Computed values

Crystal & Symmetry & System & Functional & Result \\
\hline
Ni2As & Fm-3m & - & HSE06 & mean density of states in a window of roughly ±0.4 eV centred on E_F 0.597 states/eV per atom \\
Ba₂TiRuO₆ & I4/mmm & neutral antisite titanium on the barium sublattice (Ti_Ba), supercell of 30 atoms & r²SCAN & mean density of states in a window of roughly ±0.4 eV centred on E_F 0.196 states/eV per atom; spin polarization near E_F -85.00 %; total spin magnetic moment of the cell 4 Bohr magnetons; maximum local spin moment 1.069 Bohr magnetons \\
GeSi₄C₂ & Cm & neutral interstitial germanium (Geᵢ), supercell of 42 atoms & LDA & mean density of states in a window of roughly ±0.4 eV centred on E_F 0.165 states/eV per atom \\
Nb₃VMo₂Si₂ & Pmm2 & - & optB88-vdW & mean density of states in a window of roughly ±0.4 eV centred on E_F 0.742 states/eV per atom \\
Ba₄Ni & Fdd2 & neutral barium-site vacancy (V_Ba) (14-fold site), supercell of 30 atoms & r2SCAN+rVV10 & mean density of states in a window of roughly ±0.4 eV centred on E_F 0.982 states/eV per atom \\
La₂AgSi & P2₁/m & neutral silver-site vacancy (V_Ag), supercell of 32 atoms & r²SCAN & mean density of states in a window of roughly ±0.4 eV centred on E_F 0.923 states/eV per atom \\
A15 V₃Al & - & molybdenum replacing aluminum (Mo_Al), substituted fraction x = 1/8 & BEEF-vdW & mean density of states in a window of roughly ±0.4 eV centred on E_F 1.369 states/eV per atom; total spin magnetic moment of the cell 0.007 Bohr magnetons; maximum local spin moment 0.000 Bohr magnetons \\
Ti₂MoRu & P4/mmm & neutral ruthenium-site vacancy (V_Ru), supercell of 32 atoms & WC & mean density of states in a window of roughly ±0.4 eV centred on E_F 0.969 states/eV per atom \\